hexagonal nickel(II) telluride by LDA (remark: doubtful) => DOS near E$_F$ (about ±0.2 eV) 0.511 states/eV per atom
Au$_5$Ca [F$\bar{4}$3m] by GGA-PBE => DOS near E$_F$ (about ±0.2 eV) 0.324 states/eV per atom
hcp zinc, +2.4% biaxial strain in the (0001) plane by GGA-PBEsol (remark: doubtful: the average over energy may be far from the value at the Fermi level itself, and can even change the other way) => DOS near E$_F$ (about ±0.2 eV) 0.237 states/eV per atom
Ag$_2$Y [I4/mmm] by GGA-PBEsol => DOS near E$_F$ (about ±0.2 eV) 0.409 states/eV per atom, mean magnitude of the group velocity on the Fermi surface 5.721 10⁵ m/s, polycrystalline shear modulus in the Voigt-Reuss-Hill approximation 33.25 GPa, Hill-averaged Young's modulus 88.58 GPa, elastic stiffness constant C$_{11}$ 105.5 GPa, elastic stiffness constant C$_{12}$ 79.98 GPa
infinite-layer CuCaO$_2$ by GGA-PBEsol => DOS near E$_F$ (about ±0.2 eV) 0.174 states/eV per atom, mean magnitude of the group velocity on the Fermi surface 6.742 10⁵ m/s
TiNbMoRu [F-43m] by r²SCAN => DOS near E$_F$ (about ±0.2 eV) 0.763 states/eV per atom, mean magnitude of the group velocity on the Fermi surface 4.116 10⁵ m/s, polycrystalline shear modulus in the Voigt-Reuss-Hill approximation 93.98 GPa, Hill-averaged Young's modulus 247.1 GPa, elastic stiffness constant C$_{11}$ 403.4 GPa, elastic stiffness constant C$_{12}$ 131.5 GPa
B2 RhAl [Pm-3m] by r2SCAN+SOC => DOS near E$_F$ (about ±0.2 eV) 0.263 states/eV per atom, mean magnitude of the group velocity on the Fermi surface 5.846 10⁵ m/s
MoTiN [R3m], on the lattice of TiMoC by RPBE => DOS near E$_F$ (about ±0.2 eV) 0.588 states/eV per atom, mean magnitude of the group velocity on the Fermi surface 3.344 10⁵ m/s